Simulation summary

r2SCAN meta-GGA run on CaMo13P9 (P-6m2) finished: ρλ along the worst axis = 35.5 ×10⁻¹⁶ Ω m²
r²SCAN+rVV10 run on Te3 Zr2 (C2/m) finished: ρλ along the worst axis = 83.9 ×10⁻¹⁶ Ω m²
r2SCAN meta-GGA run on Ir3 Pt2 V3 (Immm) finished: ρλ along the worst axis = 22.5 ×10⁻¹⁶ Ω m²
r2SCAN meta-GGA run on Ca2 Cu3 Ge4 Ru1 (P-4m2) finished: ρλ along the worst axis = 49.0 ×10⁻¹⁶ Ω m²
r2SCAN meta-GGA run on Ba3YSn2O9 (P-3m1) finished: ρλ along the worst axis = 49.8 ×10⁻¹⁶ Ω m², transport spin polarisation = -99 %
r2SCAN meta-GGA run on Co1 Mn1 Zn1 (I4mm) finished: ρλ along the worst axis = 13.9 ×10⁻¹⁶ Ω m², transport spin polarisation = 80 %
r2SCAN meta-GGA run on VW3Mo4 (Pmmm) finished: ρλ along the worst axis = 8.68 ×10⁻¹⁶ Ω m²
r²SCAN+rVV10 run on MnPt2Te6 (C2/m) finished: ρλ along the worst axis = 54.1 ×10⁻¹⁶ Ω m², transport spin polarisation = 55 %